First-principles data

With spline MEAM (force field), we obtain for a (0001) slab of Ti (space group P6/mmm) (13.0 Å film) a surface energy of 1.98 J/m2. Experiment gives Ti (P63/mmc) a mean surface energy of 1.7 J/m².

Calculations on a (100) slab of As1 Li1 N4 Na1 P1 (space group I-4) (12.4 Å film) with PET-MAD-S 1.6 (machine-learned potential) yield a surface energy of 1.89 J/m2.

With GGA-PBEsol, we obtain for a (001) slab of delta′-Ti<sub>2</sub>N (6.6 Å film) a surface energy of 2.13 J/m2.

With PET-OMat-S (machine-learned potential), we obtain for a (001) slab of Ag2 Li1 (space group P2/m) (13.5 Å film) a surface energy of 0.68 J/m2.

With PET-OMAD-S (machine-learned potential), we obtain for a (110) slab of Au1 Pt1 (space group P4/mmm) (6.0 Å film) a surface energy of 1.65 J/m2.

Calculations on a (100) slab of Ca1 O4 Sr1 (space group I422) (7.3 Å film) with GGA-PBE (remark: doubtful: it includes the strain energy of another functional's geometry) yield a surface energy of 0.90 J/m2.

Calculations on a (001) slab of B20 CoSi (4.4 Å film) with WC (remark: doubtful: it includes the strain energy of another functional's geometry) yield a surface energy of 2.34 J/m2.

With GGA-PBEsol, we obtain for the (11-20) surface of TaMoCN (space group P-6m2) (10.8 Å film) a surface energy of 1.47 J/m2.

With revPBE, we obtain for a (001) slab of Al2 Ga1 (space group I4/mmm) (17.6 Å film) (remark: doubtful: it includes the strain energy of another functional's geometry) a surface energy of 0.86 J/m2.

Calculations on a (001) slab of B1 VC (16.5 Å film) with GGA-PBEsol yield a surface energy of 1.51 J/m2. Measurements on VC (Fm-3m) find a mean surface energy of 1.35 J/m².

With PET-OMAD-S (machine-learned potential), we obtain for a (100) slab of Co3 Li1 Na2 O6 (space group C2/m) (12.6 Å film) a surface energy of 0.85 J/m2.

With non-SCC DFTB (tight binding), we obtain for a (0001) slab of quartz (SiO<sub>2</sub>) (space group P3<sub>2</sub>21) (5.5 Å film) a surface energy of 1.60 J/m2. Measurements on SiO2 (quartz, P3121) find a mean surface energy of 0.78 J/m² (powder).

With RPBE, we obtain for a (11-20) slab of C1 Ge1 Si2 (space group P3m1) (7.0 Å film) (remark: doubtful: it includes the strain energy of another functional's geometry) a surface energy of 0.21 J/m2.

Calculations on a (11-20) slab of Mo6 W1 (space group R-3) (17.6 Å film) with SevenNet-0 (machine-learned potential) yield a surface energy of 2.67 J/m2.

With MACE-MPA-0 (machine-learned potential), we obtain for a (010) slab of B2 Nb1 Ti1 (space group Amm2) (8.2 Å film) a surface energy of 3.14 J/m2.

With GGA-PBE, we obtain for a (0001) slab of Pb1 Tl3 (space group P6<sub>3</sub>/mmc) (11.2 Å film) (remark: doubtful: it includes the strain energy of another functional's geometry) a surface energy of 0.19 J/m2.